crystal  case  functional  remark  result
InGaZnO4 (R3m) with Al on 4% of the Zn sites (4.9×10²⁰ cm⁻³)  crystal with Ga and Zn in separate layers, periodic array of neutral dopants, at the undoped r2SCAN lattice, no spin-orbit coupling  TASK on r2SCAN geometries  not checked against measurements  dopant scattering potential for electrons (rms matrix element times cell volume, between states 0.50 Å⁻¹ apart and 0.80 eV from the band edge) 28 eV Å³
Te-doped Si₃Ge (P-4m2, 6.25% of Ge sites substituted, 7.5×10²⁰ cm⁻³)  atomically ordered alloy, neutral dopants on a regular lattice, r2SCAN cell of the dopant-free crystal, SOC off  LAK on r2SCAN geometries  not checked against measurements  dopant scattering potential for electrons (rms matrix element times cell volume, between states 0.57 Å⁻¹ apart and 0.21 eV from the band edge) 49 eV Å³